DFT-PBEsol run on Bi4SnS7 in Cm finished: mean Bi–neighbor distance (6 nearest neighbors) = 2.838 Å